Simulation summary

| crystal | space group | case | functional | remark | result | experiment |
|---|---|---|---|---|---|---|
| NbZnI4 | C2/m | - | HSE06+D3(BJ) | - | volume per atom 29 Å³/atom | - |
| trigonal CaMg5As4 | P-3m1, no. 164 | - | DFT (PBEsol) | - | C13 28.34 GPa; C33 90.71 GPa; C44 32.51 GPa; Voigt-Reuss-Hill Poisson ratio ν_VRH 0.263; isotropic aggregate VP 5.235 km s⁻¹; isotropic aggregate VS 2.970 km s⁻¹ | - |
| Ag4Cl3Br | I-42m | +1.5% uniaxial strain along [001], other dimensions held | hybrid DFT (HSE06) | - | theoretical direct band gap 2.651 eV | - |
| monoclinic ZrSn2S2Se4 | C2/m, no. 12 | - | rVV10 | - | theoretical bandgap 0.0 eV | - |
| monoclinic CaSnAs2O8 | C2/m, no. 12 | - | DFT (r2SCAN) | without LO-TO splitting | highest-frequency Γ mode without LO–TO splitting 946 1/cm | - |
| trigonal Ta4NbCN4 | P3m1, no. 156 | - | MACE-MPA-0 (machine-learned potential) | - | lowest Γ-point phonon frequency excluding acoustic modes (imaginary reported as negative) 57.53 1/cm | - |
| orthorhombic La2AuAg3 | Pmm2, no. 25 | at p = 2 GPa | OFR2 | - | density of states within about 0.2 eV of the Fermi energy 0.830 states/eV per atom | - |
| Ge3TiO8 | P2/m | on the lattice of Ge3SiO8 | hybrid DFT (HSE06) | - | theoretical bandgap 3.3 eV | - |
| monoclinic ordered HgTeSe0.5S1.5 | Cm, no. 8 | - | rVV10 | doubtful: the gap is so narrow that the bands may be inverted | me* 0.54 mₑ | - |
| hexagonal Na3Ba3P2Sb | P-62m, no. 189 | - | DFT (PBEsol) | - | bulk modulus K 34 GPa | - |
| tetragonal BeCu2Br4 | I-42m, no. 121 | - | DFT (PBEsol) | - | static εr 6 | - |
| rhombohedral ordered Ba0.5Sr0.5Te | R-3m, no. 166 | under uniaxial strain of +3% in the [11-20] direction | DFT (r2SCAN) | - | static εr 11 | - |
| tetragonal Zr4TiZn | P4/mmm, no. 123 | - | MACE-MPA-0 (machine-learned potential) | doubtful: it relaxed to a cell whose proportions differ from the given one's by over 8% | formation enthalpy -0.1 eV per atom | - |
| rhombohedral CrGeS2 | R-3m, no. 166 | lattice parameters set to CrSnS2 values | DFT (PBEsol) | - | total magnetic moment per atom 0.7 μB per atom | - |
| monoclinic K2PdO3 | C2/m, no. 12 | - | DFT (r2SCAN) | - | D_calc 4.583 g/cm3; average distance from each atom to its closest neighbor 2.228 Å; cell length a 5.702 Å; cell length b 9.881 Å; cell parameter along the c axis 6.300 Å; conventional unit-cell parameter β 108.2 degrees | K2PdO3 (orthorhombic): density = 3.6 g/cm³ (single crystal, X-ray density, X-ray diffraction) |
| orthorhombic Hf5SnSe12 | F222, no. 22 | - | DFT (r2SCAN) | - | isotropic aggregate VS 1.889 km s⁻¹; elastic-constant Debye temperature TD 210.3 K | - |